Calculations on Os on C's site in Ti2CN (space group I41/amd) (an ordered alloy) with r2SCAN (remark: not checked against measurements) yield a solution energy (against bulk Os and diamond) of 8.00 eV.

With DD-r2SCAN, we obtain for As on Si's site next to interstitial Si in diamond cubic Si (space group Fd-3m) (net spin 0 μB at charge +1 and 1 μB at charge 0) (remark: it has rearranged away from the named sites) a transition level above valence band (+1/0) of 0.29 eV and a transition level below conduction band (+1/0) of 0.86 eV.

Calculations on Ti/Mo(110) (single adatom, 1.5% biaxial compression) with r2SCAN+rVV10 (remark: this method missed its lab check on metal adatoms) yield an adsorption energy from the free atom (negative if bound) of -4.838 eV.

With G0W0@ωB97X-D3(BJ)//ωB97X-D3(BJ), we obtain for gaseous TeOBr2 (name: dibromooxotellurium) (remark: not checked against measurements) a binding energy of occupied level 8 (counted from the highest, with levels of like energy grouped) of 13.9 eV, a binding energy of occupied level 9 (counted from the highest, with levels of like energy grouped) of 14.2 eV, a binding energy of occupied level 10 (counted from the highest, with levels of like energy grouped) of 19.8 eV, a binding energy of occupied level 11 (counted from the highest, with levels of like energy grouped) of 24.5 eV, a binding energy of occupied level 12 (counted from the highest, with levels of like energy grouped) of 25.2 eV and a binding energy of occupied level 13 (counted from the highest, with levels of like energy grouped) of 29.2 eV.

Calculations on the gas-phase dissociative ionization e⁻ + Sc(OH)(OEt)2 → Sc(OEt)2 + OH⁺ + 2 e⁻ with B2GP-PLYP-D3(BJ)//ωB97X-D3(BJ) (remark: not checked against measurements) yield a thermochemical threshold energy at 0 K of 18.34 eV.

With PBEsol on r2SCAN+rVV10 geometries, we obtain for a free-standing (111) slab of polar orthorhombic (Pca21) Hf0.5Zr0.5O2 with 6 cation layers (polar axis c, Hf and Zr in alternate planes, with 1 × (OH⁻ added on the positive face and H⁺ added on the negative face), doped with 1 Ge for Hf per 45 Å² cell, dopants in the outermost cation layer at the polarization's negative face) (remark: not checked against measurements; includes a lasting rearrangement of the host; sensitive to the arrangement of H) a change on doping in the vacuum-level step (polarization's positive face minus polarization's negative face) of -0.03 eV.

With rev-vdW-DF2, we obtain for SiH3SiHSiH3/CoSi(100) (Co/Si termination, acac precoverage 2.6 × 10¹⁴ cm⁻²) (1.56 nm² cell, acac: acetylacetonate) a net Bader charge on the adsorbate of -0.04 e, a work function change on adsorption of 0.19 eV and a highest harmonic wavenumber of the adsorbate of 2145 cm-1.

Calculations on t-PbTiO3(001) (space group P4mm) between Ru-terminated RuAl(001) electrodes in short circuit (16 cation planes, TiO2/PbO terminated (bottom/top), CsCl-type RuAl electrodes strained to the film, abrupt monodomain model, P pointing toward the top interface, planes counted from the interface P points away from) with r2SCAN+rVV10 (remark: not checked against measurements; the electrode is strained by up to 8.0%) yield a mean cation Bader charge in cation plane 1 of 2.21 e, a mean cation Bader charge in cation plane 2 of 1.43 e, a mean cation Bader charge in cation plane 3 of 2.29 e, a mean cation Bader charge in cation plane 4 of 1.43 e, a mean cation Bader charge in cation plane 5 of 2.29 e and a mean cation Bader charge in cation plane 6 of 1.43 e.

With ωB97M-V/C-PCM//B3LYP-D4, we obtain for the aqueous HF + H3O⁺ etch step on an oxidized Zr nitride surface (cluster ZrF3-NH2, Zr-N bond broken) (explicit solvation by 3 extra waters, 1 molar etchant in preassociated form, bond from metal to entering group formed first) (remark: this method missed its lab check; the change with temperature is unreliable; the metal has fewer neighbors than in many solids, so may react far more easily than its film; the metal may hold too few waters; ωB97M-V's barriers on metals are below measured ones) a log10 of the Eyring rate per bond in s⁻¹ (80 °C, 1 mol/L of preassociated etchant) of 2.8.

Calculations on an In atom (bonded to 6 O; 2.74 Å from the defect) at interstitial H (charge -1; as H on metal; nearest metals In at 1.8 Å, Ga at 2.1 Å, In at 2.7 Å, In at 2.9 Å and In at 3.3 Å) in indium gallium oxide (amorphous, 3 In per 1 Ga) with LAK on r2SCAN geometries (remark: such values missed their lab check, which had only other elements; a learned potential made the glass; usually not the lowest form at this charge) yield a quadrupole coupling C_Q of ¹¹⁵In of 311 MHz.

Calculations on a C atom (bonded to 3 H and N; one of 8 alike) of intact adsorbed Hf(NMe2)4 on amorphous HfO2 with 6.7 F per nm² (coverage 0.84 per nm²) with r2SCAN ΔSCF on r2SCAN+rVV10 geometries (remark: not checked against measurements; one small patch, and a learned potential made the glass; the surface is metastable, as it has a lower form) yield a core-level C 1s binding-energy shift (relative to C bonded to 3 H and N in gaseous Hf(NMe2)4, a mean over 8 such atoms) of 0.62 eV, an initial-state part of the C 1s shift (relative to C bonded to 3 H and N in gaseous Hf(NMe2)4, a mean over 8 such atoms) of 1.44 eV and a final-state (screening) part of the C 1s shift (relative to C bonded to 3 H and N in gaseous Hf(NMe2)4, a mean over 8 such atoms) of -0.82 eV.

With HSE06 ΔSCF on r2SCAN geometries, we obtain for amorphous indium gallium zinc oxide with an atomic ratio of In:Ga:Zn = 2:1:3 (defect-free) (remark: such values missed their lab check; a learned potential made the glass) a change in the mean binding-energy difference O 1s less Ga 2p (relative to crystalline β-Ga2O3, mean over 7 quenched samples) of -0.37 eV, a change in the mean binding-energy difference O 1s less Ga 2p (relative to crystalline β-Ga2O3, lowest of 7 quenched samples) of -0.56 eV, a change in the mean binding-energy difference O 1s less Ga 2p (relative to crystalline β-Ga2O3, highest of 7 quenched samples) of -0.24 eV, a scatter (1σ) of the change in the mean binding-energy difference O 1s less Ga 2p (over 7 quenched samples) of 0.13 eV, a change in the mean binding-energy difference O 1s less In 3d (relative to crystalline In2O3, mean over 7 quenched samples) of 0.02 eV and a change in the mean binding-energy difference O 1s less In 3d (relative to crystalline In2O3, lowest of 7 quenched samples) of -0.10 eV.

With HSE06, we obtain for the point defect Se(O) in bixbyite In2O3 (q = +1, S = 1/2, approximately C1 symmetry) (remark: this charge is never the stable one) a net spin on all the In atoms of 0.04 electrons, a net spin on all the O atoms of 0.55 electrons and a net spin on all the Se atoms of 0.41 electrons.

Calculations on the reaction O-VOCl2* + NH3 → O-VOCl(NH2)* + HCl (co-reactant's ligand exchange; following O-H* + VOCl3 → O-VOCl2* + HCl; the grafted V is bonded to one O of the surface) on α-cristobalite SiO2(101) with 4.9 single silanols per nm² (1.63 nm² cell) with r2SCAN+rVV10 yield a lower bound on the transition state's imaginary frequency of 955 cm-1.

With PBEsol, we obtain for the band of the scissor of NH2 bonded to Si (2 modes per cell) at the reacting site before the step N-H* + SiMe3Cl → N-SiMe3* + HCl on NH2/NH-terminated β-Si3N4(0001) (6.0 NH2 nm⁻², 6.0 NH nm⁻²) (simulation cell of 1.5 nm²) (remark: not checked against measurements; rough, from few k-points) an infrared intensity (per cell, summed over both in-plane directions) of 20 km/mol.

With ωB97M-V//ωB97X-D3(BJ), we obtain for the homogeneous gas reaction in which WH2(CH3)4 and SiH4 swap ligands to yield WH3(CH3)3 and SiH3CH3 (remark: not checked against measurements; part of the path wasn't followed, so the barrier may be higher) an activation enthalpy at 298 K (from separated reactants, singlet path) of 38.2 kJ/mol.

Calculations on the point defect Os(Ti) in tetragonal TiSrO3 (space group No. 140) (N↑ − N↓ equivalent to 2 μB at q = 0 and 1 μB at q = -1) with HISS (remark: depends on the cell's size; may include a distortion of the host itself; from an extrapolated curve; such barriers missed their lab check, and real ones can be far lower) yield a classical capture barrier from the configuration-coordinate curves (hole capture at charge -1) of 2.31 eV.

Calculations on an O atom (bonded to 1 In, 1 Ga and 1 Zn; 3.79 Å from the defect) at an O vacancy with one H 2.8 Å away (charge -1; as H on metal; the missing O was bonded to 3 In; the metals nearest to the vacant site are In at 1.6 Å, In at 1.8 Å, In at 2.3 Å, In at 3.2 Å and Ga at 3.6 Å) in amorphous indium gallium zinc oxide with an atomic ratio of In:Ga:Zn = 3:1:1 with LAK on r2SCAN geometries (remark: such values missed their lab check; a learned potential made the glass; it may ionize in a larger cell; metals trap two of the electrons, and in HSE06 such forms are almost never as stable as charge +1) yield a quadrupole coupling C_Q of ¹⁷O of 3.92 MHz.

Calculations on an O atom (neighbours In at 2.13 Å (which has 4 O), In at 2.14 Å (5 O), In at 2.19 Å (6 O), In at 2.23 Å (6 O); 3.53 Å from the defect) at an O vacancy holding one H (charge 0; as H on metal; the missing O was bonded to 2 In and 1 Zn; nearest metals In at 2.1 Å, In at 2.2 Å, Zn at 2.8 Å, In at 3.5 Å and Zn at 3.7 Å) in indium zinc oxide (amorphous, 2 In per 1 Zn) with HSE06 on r2SCAN geometries (remark: not checked against measurements; a learned potential made the glass; it may ionize in a larger cell; this form is never the stable one in HSE06) yield an isotropic ¹⁷O hyperfine coupling of -55.9 MHz, a principal ¹⁷O hyperfine value (smallest in size) of -45.0 MHz, a principal ¹⁷O hyperfine value (middle in size) of -45.3 MHz and a principal ¹⁷O hyperfine value (largest in size) of -77.4 MHz.

With ωB97M-V/SMD//B3LYP-D4, we obtain for the aqueous cleavage of the Si-N bond of Si(OSi(OH)3)(OH)2-NHSiH3 (a cluster model of nitride with silica on it) by two HF (3 further explicit waters, etchant at 1 mol/L, its parts already together, associative path) (remark: this method missed its lab check; ωB97M-V's Si-N barriers are far below those from measured etch rates) a Gibbs energy barrier at 25 °C (largest rise from the reactants or any minimum reached first) of 29.8 kJ/mol and a log10 of the Eyring rate per bond in s⁻¹ (25 °C, 1 mol/L of preassociated etchant) of 7.6.

Calculations on an O atom (neighbours Ga at 1.85 Å (which has 3 O), Zn at 2.00 Å (4 O), Zn at 2.03 Å (4 O), In at 2.34 Å (6 O); 2.34 Å from the defect) at an O vacancy with one H 3.3 Å away (charge 0; as H on metal; the missing O was bonded to 1 Ga and 3 Zn; the metals nearest to the vacant site are Ga at 1.7 Å, In at 1.9 Å, Zn at 2.2 Å, Ga at 3.3 Å and In at 3.8 Å) in amorphous indium gallium zinc oxide with an atomic ratio of In:Ga:Zn = 3:2:1 with r2SCAN (remark: a learned potential made the glass; this form is never the stable one in HSE06) yield a net s spin on the atom (in its PAW sphere) of 0.006 electrons and a net p spin on the atom (in its PAW sphere) of 0.082 electrons.

With HSE06 ΔSCF on r2SCAN+rVV10 geometries, we obtain for an O atom (bonded to C, and to 2 Ga of the surface) of intact adsorbed acetic acid on bare β-Ga2O3 (010) surface (adsorbed at an areal density of 0.73/nm²) (remark: not checked against measurements; the surface is metastable, as it has a lower form; at best metastable, as a reacted form is lower; a bond of the surface opens) a core-level O 1s binding-energy shift (relative to O bonded to C in gaseous AcOH) of -0.91 eV.

Calculations on the point defect Cu(i) in luzonite Ga0.75Al0.25As (space group No. 215) (ordered alloy, at the chemical-potential limit that minimizes the defect formation energy, μ_Cu = 0 eV referenced to the element) with r2SCAN with HSE06 band edges (remark: a lower state may be missing; not checked against measurements) yield a formation energy with Fermi level at valence band top (charge +1) of 0.79 eV and a formation energy with Fermi level in mid gap of 1.62 eV.

With PBEsol, we obtain for disorder due to antisite defects in TiAl2 (space group No. 65) (LRO parameter η = -0.01 (η = 1 perfectly ordered, η = 0 random), spins initialized parallel) (remark: relaxed without spin) a density of states at the Fermi level of 0.75 states/(eV atom) and an energy above the perfect crystal of 0.209 eV/atom.

Calculations on an O atom (bonded to 2 Si at 1.62 to 1.63 Å and 1 Zr at 2.73 Å; 3.8 Å from the defect's centre; 0.7 Å into the amorphous SiO2 from the interface) at interstitial H (charge -1; 0.4 Å into the amorphous SiO2 from the interface) in a stack of amorphous ZrO2/amorphous SiO2 heterostructure with HSE06 (remark: one small model of the interface; includes a wider rearrangement of the stack) yield an intrinsic-atomic-orbital (IAO) charge of O (ground state) of -0.92 e.

Calculations on random substitution of aluminum by gallium in AlNi (space group No. 221) (12% of Al sites, equivalent to 6.1 per 100 total lattice sites, no thermal vibrations, isotropic average) with r2SCAN + Kubo-Greenwood on PBEsol geometries (remark: the extrapolation to zero broadening is over 20% unsure; unreliable and perhaps mostly an artifact, as the method gives even the perfect crystal a sizable resistivity) yield a residual resistivity of 0.82 μΩ cm and a residual resistivity per defect concentration of 0.13 μΩ cm per % of sites.

With HISS, we obtain for C on O's site with added H near the interface of amorphous HfO2 on amorphous InGaZnO4 (1.0 Å into the amorphous InGaZnO4 from interface 2) (remark: one site in one model; one charge is only metastable; the glass itself may hold the carrier; the passivant doesn't stay bonded at the defect; includes a wider rearrangement of the stack; an unsure charge correction; the same calculation in HSE06 missed its lab check) a transition level above valence band of amorphous InGaZnO4 (+7/+6) of 4.54 eV and a transition level above valence band of amorphous InGaZnO4 (+5/-1) of 3.71 eV.

With DD-RSH-CAM, we obtain for the point defect Mn(i) in AlSb (remark: a lower state may be missing; a less sure level; this method missed its lab check on levels) a zero phonon line (hole capture at charge +1) of 0.91 eV, a relaxation energy (hole capture at charge +1) of 0.06 eV, an emission peak if radiative (hole capture at charge +1) of 0.85 eV and an emission width at 300 K (hole capture at charge +1) of 0.13 eV.

With r2SCAN+rVV10, we obtain for tetrakis(dimethylamino)hafnium on a pristine TiC(100) surface (adsorbed without dissociation, 0.82/nm²) a deformation energy of the surface of 0.48 eV, a deformation energy of the adsorbate of 1.93 eV, an interaction energy of the deformed adsorbate and surface of -5.04 eV and a nonlocal dispersion term of the adsorption energy of -1.22 eV.

Calculations on Ga on Hf's site next to Si on Hf's site in HfZrO4 (space group Pc) (an ordered alloy, in its lowest form at each charge) with HSE06 (remark: not checked against measurements) yield a lowest principal value of the elastic dipole (positive if it expands the crystal) (charge -1, Fermi level at the valence band top) of -8.9 eV, a middle principal value of the elastic dipole (positive if it expands the crystal) (charge -1, Fermi level at the valence band top) of 8.2 eV and a highest principal value of the elastic dipole (positive if it expands the crystal) (charge -1, Fermi level at the valence band top) of 14.1 eV.

With r2SCAN, we obtain for vacant O site near the boundary between non-crystalline Y2O3 and non-crystalline SiO2 (depth 1.3 Å in a-Y2O3 from interface 1, site with 4 Y bonds, Fermi level at the a-Y2O3 valence-band maximum, referenced to O2 molecules) (remark: one site in one model; not checked against measurements) a formation energy (charge +1) of 3.41 eV and a formation energy (charge 0) of 6.90 eV.

Calculations on polar orthorhombic (Pca21) HfO2 with Y on 12.5% of the cation sites and compensating vacancies on 3.12% of the O sites ((111) film at 0% biaxial strain, one quasi-random Hf28Y4O62 cell, uniform polarization reversal with the polar and spacer layers swapping roles) with r2SCAN+rVV10 yield a volume per cation site (at the transition state) of 33.77 Å³ and a computed band gap (at the transition state) of 4.38 eV.